α-quartz SiO2 (P3221), Se on O's site / HSE06 hybrid DFT / Se–Si nearest-neighbour bond length for charge -2 2.18 Å / off-center displacement of Se (charge state -2) 0.76 Å
oxygen vacancy in amorphous In–Ga–O (In:Ga = 2:1), 180-atom cell, configuration 2, Fermi energy at the conduction band edge, ½O2 reference / HSE06 (relaxed in HSE06) (remark: a learned potential made the glass; not checked against measurements; the highest saddle's energy is only estimated) / ΔEf(min) + ΔEm(long-range) for charge state +2 3.01 eV
amorphous In-Ga-Zn oxide (In:Ga:Zn = 2:1:1), O atom (bonded to 3 In and 1 Ga; 3.29 Å from the defect) at an O vacancy holding two H (charge +2; as one H on metal and a hydroxyl; the missing O was bonded to 3 In and 1 Zn; nearest metals Zn at 1.8 Å, In at 2.1 Å, In at 2.4 Å, In at 2.4 Å and Ga at 3.8 Å) / LAK on r²SCAN geometries (remark: such values missed their lab check; a learned potential made the glass) / ¹⁷O quadrupolar coupling constant C_Q -3.30 MHz
aqueous InCl2(H2O)-NH2 + OH⁻ reaction (In–N cleavage, InN cluster model), extra explicit H2O: 3, etchant: 1 mol/L, reaction type: hydrolysis / PBE0-D3(BJ)/SMD//B3LYP-D4 (remark: this method missed its lab check; includes the metal's uptake of water; the metal may hold too few waters) / Gibbs free energy of the reactant complex relative to the separated reactants at 25 °C -34.8 kJ mol⁻¹ / relative Gibbs free energy of the In–N cleavage TS at 25 °C (separated reactants = 0) 4.3 kJ mol⁻¹ / Gibbs free energy of the product complex relative to the separated reactants at 25 °C -4.2 kJ mol⁻¹
otherwise H-covered Si(001)-2×1, with its top layer of Ge, band of the twist of BH2 bonded to two Ge (mixed with the wag of H bonded to B and Ge; one mode per cell) at the reacting site after the step B2H6(g) → BH3* + BH3(g) (at the two atoms of one dimer (bare Ge and bare Ge)), 2.4 nm² per periodic cell / r²SCAN+rVV10 (remark: not checked against measurements; this method's intensities are noisy on Si and Ge, and weak ones by twofold or more; the product may have lower forms) / IR band intensity per simulation cell (electric field along the surface normal) 0.0 km/mol
SiH2Cl2 adsorbed on amorphous InGaZnO4 with 6.9 OH per nm², coverage 0.86 per nm², reacted: split into SiH2Cl (on O) and Cl (on Ga), 1 Si-Cl bond opened / RPBE-D3//r²SCAN+rVV10 (remark: not checked against measurements; one small patch, and a learned potential made the glass; the surface is metastable, as it has a lower form; other products may be lower) / ΔE_ads, reactive, from the gas phase (exothermic < 0) -2.16 eV
decomposition of adsorbed CCN to adsorbed CN and adsorbed atomic carbon on Al/Ir-terminated IrAl(110) / optB88-vdW//rev-vdW-DF2 (remark: the same calculation in rev-vdW-DF2 missed its lab check; the surface itself rearranges) / barrier height from the adsorbed reactant to the transition state 1.28 eV
cubic tantalum(IV) carbide (Fm-3m), migration of the Cl interstitial, stable configuration: substitutional Cl on the C sublattice plus the ejected C atom / r2SCAN meta-GGA (remark: not checked against measurements; the small cell strains the interstitial, raising its energy; the small cell strains the saddle, raising its energy; a lower path may have been missed) / Em (3D diffusion, without ZPE) 3.65 eV / activation barrier for 3D migration including zero-point vibrational energy 3.65 eV